First-principles data

* TiAlN2(001) (P4/mmm) [rock salt (100)]/Cu2CdSnS4(001) (I-42m) junction: r2SCAN+rVV10 shortest film–substrate distance 2.24 Å, interface dipole Δ -2.29 eV